Computed values

PtAu3 (space group P-6m2), (11-20) face, film thickness 4.2 Å by HSE06 (remark: doubtful) => density of states within about 0.2 eV of the Fermi level 0.457 states/eV per atom
Ba3MgAg2 (space group P4/mmm), (110) face, film thickness 8.6 Å by HISS (remark: doubtful) => density of states within about 0.2 eV of the Fermi level 0.879 states/eV per atom
CoPt5 (space group P-62m), (10-10) face, film thickness 12.3 Å by r2SCAN (remark: doubtful) => density of states within about 0.2 eV of the Fermi level 1.003 states/eV per atom, spin polarisation near the Fermi level -44.84 %
Ba3Au4Cu2 (space group C2/m), (001) face, film thickness 8.7 Å by HSE06 (remark: doubtful) => density of states within about 0.2 eV of the Fermi level 0.287 states/eV per atom
InBiS2, (100) thin film, thickness: approx. 12 Å, indexing: ordered cell, substitution: Te for outermost S by r2SCAN => density of states within about 0.2 eV of the Fermi level 0.118 states/eV per atom
ZrV2B2 (space group I4/mmm), (100) face, film thickness 6.8 Å by r2SCAN => density of states within about 0.2 eV of the Fermi level 0.791 states/eV per atom
LaAuSi (space group P-6m2) by r²SCAN+D3(BJ) => density of states within about 0.2 eV of the Fermi level 0.616 states/eV per atom, mean Fermi velocity 2.919 10⁵ m/s
Ta4WMo (space group P4/mmm), (110) surface, 6.8 Å film by PBEsol => density of states within about 0.2 eV of the Fermi level 1.067 states/eV per atom
MoMn2Al (space group Fm-3m), (110) face, film thickness 4.1 Å by PBEsol+SOC (remark: doubtful) => density of states within about 0.2 eV of the Fermi level 1.093 states/eV per atom, largest spin moment on one atom 3.055 μB, largest orbital moment on one atom, in size 0.017 μB
HfV2Ga4 (space group I4/mmm), (101) face, film thickness 12.0 Å by vdW-DF3-opt1 => density of states within about 0.2 eV of the Fermi level 0.671 states/eV per atom
SrLaCu2As2 (space group P-3m1), (11-20) face, film thickness 6.2 Å by SG4 => density of states within about 0.2 eV of the Fermi level 0.491 states/eV per atom
FePtPdNi (space group R3m), (11-20) face, film thickness 5.3 Å by PBEsol => density of states within about 0.2 eV of the Fermi level 1.366 states/eV per atom, spin polarisation near the Fermi level -67.69 %, largest spin moment on one atom 3.123 μB